Computed values

When the (11-20) face of trigonal CsHgInCl₆ (P312) (13.5 Å thick film) is calculated with GGA-PBEsol, the γ_surf is 0.11 J/m². We ran GGA-PBEsol on hexagonal La₃AuAl₃Si₂ (P-62m) and found that its compression modulus is 80 GPa.